First-principles data

Compound	Symmetry	Theory	Remark	Result
SnSrH6	Fm-3m	MN15-L	doubtful	hole mass (harmonic mean over directions) 1.169 m_e
CsHg2GaSe4	I222	r2SCAN+D4	-	hole mass (harmonic mean over directions) 1.523 m_e
MgZnCd2Te3Se	Cm	PBEsol	-	hole mass (harmonic mean over directions) 0.223 m_e; shear modulus (Hill average) 15.73 GPa; Young's modulus (Hill average) 42.12 GPa; highest zone-centre vibration of the computed cell 289.1 cm⁻¹; energy of mixing from MgZnCd2Te4 and MgZnCd2Se4 in the Cm structure 11.12 meV/atom; Poisson's ratio (Hill average) 0.339
AlLaSe2	P21	rMS-RPBEl	-	hole mass (harmonic mean over directions) 0.366 m_e